tetragonal FeNb₄Ni [P4/mcc]; r2SCAN; ρλ figure of merit along the worst transport axis 15.2 ×10⁻¹⁶ Ω m²; charge-current spin polarization P_j 28 %